Simulation summary

crystal; theory; remark; harmonic vibrational heat capacity per unit mass at 100 K [J/(g K)]; harmonic vibrational heat capacity per unit mass at 150 K [J/(g K)]; harmonic vibrational heat capacity per unit mass at 200 K [J/(g K)]; harmonic vibrational heat capacity per unit mass at 250 K [J/(g K)]; harmonic vibrational heat capacity per unit mass at 300 K [J/(g K)]; harmonic vibrational heat capacity per unit mass at 400 K [J/(g K)]
melt-quenched amorphous magnesium silicon oxynitride (Si/(Mg+Si) = 0.5, N/(N+O) = 0.4); r2SCAN+rVV10; a learned potential made the glass; 0.246; 0.423; 0.573; 0.695; 0.793; 0.932
amorphous Co65Nb20Fe15; r2SCAN; "a learned potential made the glass; some cells are partly ordered"; 0.220; 0.291; 0.325; 0.344; 0.355; 0.367